{"compound": "Ba2Sr2Zr3O8Se2", "space_group": "I4/mmm, tetragonal", "system": "(001)-oriented surface", "method": "r²SCAN", "VBM depth below vacuum [eV]": 6.1}
{"compound": "K2As3", "space_group": "Fddd", "system": "(101) surface", "method": "r²SCAN", "VBM depth below vacuum [eV]": 3.3}
{"compound": "Ta2O5", "space_group": "Pm-3m, cubic", "system": "(111)-oriented surface", "method": "r²SCAN", "VBM depth below vacuum [eV]": 8.1}
{"compound": "GeTe", "space_group": "P213, cubic", "system": "(100)-oriented surface", "method": "r²SCAN", "VBM depth below vacuum [eV]": 4.8}
{"compound": "AgSbSiO5", "space_group": "C2/c, monoclinic", "system": "(100)-oriented surface", "method": "r²SCAN", "VBM depth below vacuum [eV]": 5.8}
{"compound": "SrPb2S3", "space_group": "C2/m, monoclinic", "system": "(131)-oriented surface", "method": "r2SCAN+rVV10", "VBM depth below vacuum [eV]": 4.6}
{"compound": "CsCdP", "space_group": "Cmcm, orthorhombic", "system": "(100)-oriented surface", "method": "r²SCAN", "VBM depth below vacuum [eV]": 3.8}
{"compound": "Li3InSb2", "space_group": "I-42d, tetragonal", "system": "(110)-oriented surface", "method": "r2SCAN+rVV10", "VBM depth below vacuum [eV]": 4.4}